{"compound": "In2RhCa", "space_group": "No. 63", "method": "r²SCAN", "theoretical density [g/cm^3]": 6.96, "decomposition energy (negative if stable) [meV per atom]": -34, "cohesive energy [eV/atom]": 3.71, "D(EF) [per eV per atom]": 0.46}
{"compound": "Cu2GdSi2", "space_group": "No. 139", "method": "GGA-PBE", "theoretical density [g/cm^3]": 7.05, "decomposition energy (negative if stable) [meV per atom]": -135, "cohesive energy [eV/atom]": 4.57, "D(EF) [per eV per atom]": 0.27}
{"compound": "Al2AgCl7", "space_group": "No. 5", "method": "r2SCAN+rVV10", "theoretical density [g/cm^3]": 2.42, "decomposition energy (negative if stable) [meV per atom]": 55, "cohesive energy [eV/atom]": 3.55}
{"compound": "FeCo2Cl7", "space_group": "No. 12", "method": "r2SCAN+U", "theoretical density [g/cm^3]": 3.03, "decomposition energy (negative if stable) [meV per atom]": 15}
{"compound": "La3Al2I2", "space_group": "C2/m", "method": "GGA-PBE", "theoretical density [g/cm^3]": 5.21, "decomposition energy (negative if stable) [meV per atom]": 8, "cohesive energy [eV/atom]": 4.04, "D(EF) [per eV per atom]": 0.73}
{"compound": "LaK6Sb3", "space_group": "No. 12", "method": "r2SCAN+rVV10", "theoretical density [g/cm^3]": 3.01, "decomposition energy (negative if stable) [meV per atom]": 22, "cohesive energy [eV/atom]": 2.54}
{"compound": "CsCl-type AlNi", "experiment": "density 5.9 g/cm³ (298 K)", "method": "GGA-PBE", "theoretical density [g/cm^3]": 5.88, "decomposition energy (negative if stable) [meV per atom]": -52, "cohesive energy [eV/atom]": 4.75, "D(EF) [per eV per atom]": 0.42}
{"compound": "Cs2NaMnF6", "space_group": "I4/mmm", "method": "r2SCAN+U", "theoretical density [g/cm^3]": 4.57, "decomposition energy (negative if stable) [meV per atom]": -5}
{"compound": "TiCl3", "space_group": "No. 2", "experiment": "TiCl3 (hexagonal): density 2.64 g/cm³ (298 K)", "method": "rev-vdW-DF2", "theoretical density [g/cm^3]": 2.84, "decomposition energy (negative if stable) [meV per atom]": -57}
{"compound": "FeMn2Ta2", "space_group": "No. 139", "method": "r²SCAN", "theoretical density [g/cm^3]": 11.66, "cohesive energy [eV/atom]": 5.40, "D(EF) [per eV per atom]": 0.50}
{"compound": "VO2", "space_group": "No. 12", "experiment": "VO2 (monoclinic, P21/c): density 4.65 g/cm³ (X-ray density)", "method": "r2SCAN+U", "theoretical density [g/cm^3]": 4.78, "decomposition energy (negative if stable) [meV per atom]": 67, "D(EF) [per eV per atom]": 0.17}
{"compound": "Bi6O7Se2", "space_group": "No. 5", "method": "r2SCAN+D4", "theoretical density [g/cm^3]": 9.01, "decomposition energy (negative if stable) [meV per atom]": 72}